Computed values

Q: What does PBEsol (partly with r2SCAN force constants) + T-matrix and Boltzmann transport give for a zirconium-for-silicon substitution (Zr_Si) in 4H-SiC (4H polytype, quasi-cubic Si site, charge q = 0, defect density 1 × 10²⁰ cm⁻³) (remark: the same calculation in r2SCAN missed its lab check; from a small supercell, whose images affect the defect strongly)?
A: The κ_L (⊥ c, 300 K) is 164 W m-1 K-1 and the lattice contribution to the thermal conductivity in the c direction at room temperature is 141 W m-1 K-1.